Computed values

Crystal  Space group  System  Method  Remark  Result  observed
Co2MgSi  Immm, orthorhombic  -  MS0  -  cell volume per atom 11 Å³/atom  -
Mn2CuAs2O8  P-1  -  PET-OMat-S (machine-learned potential)  -  cell volume per atom 13 Å³/atom  -
HfZr2TaSe8  P2/m, monoclinic  neutral zirconium vacancy (site 2 of 2), 24-atom simulation cell  r²SCAN+rVV10  doubtful: the cell, or its vacuum, may be too small for this result  D(E) averaged from about 0.4 eV below to about 0.4 eV above E_F 0.338 states/eV per atom  -
AgHg2AlSe4  I-42m, tetragonal  -  r²SCAN+SOC  doubtful: it includes the strain energy of another functional's geometry  formation energy per atom -0.5 eV/atom  -
BaAuNiSn2  -  (100)-cut slab, film thickness ~9 Å, plane indexed on the ordered lattice  optB86b-vdW  -  D(E) averaged from about 0.2 eV below to about 0.2 eV above E_F 0.717 states/eV per atom  -
NiNbO4  C2/m, monoclinic  (100) slab, slab thickness = 11.4 Å  r2SCAN  -  E_vac − E_F 6.4 eV  -
Co3Pt2Al  -  (110)-cut slab, ~8 Å slab cut parallel to {110} of the tetragonal parent structure, with Mn occupying the outermost Al sites  r2SCAN  -  net spin moment 1.4 μB/atom  -
ZrSSe  Pnma, orthorhombic  (010) slab, slab thickness = 7.7 Å  HSE06  -  calculated band gap 1.7 eV  ZrSSe (P-3m1): band gap 1.46 eV (single crystal, n-type, approximate)
niobium diboride (NbB2)  P-3m1, trigonal  boron-site chlorine, site fraction 1/36  PBEsol+DMFT  -  largest paramagnetic-state d-shell local moment at long times 0.091 Bohr magnetons; largest instantaneous d-electron local moment 1.685 Bohr magnetons  -
YSc2N3  Pmmn, orthorhombic  (100) slab, slab thickness = 8.1 Å  PBEsol  -  surface energy σ 2.7 J/m^2  -
CaCo2As2  I4/mmm, tetragonal  (101) slab, slab thickness = 7.4 Å  PET-OMat-S (machine-learned potential)  -  surface energy σ 0.9 J/m^2  -
MgBiS2Br  C2/m, monoclinic  (100) slab, slab thickness = 18.9 Å  r2SCAN  -  calculated minimum direct band gap 1.671 eV  -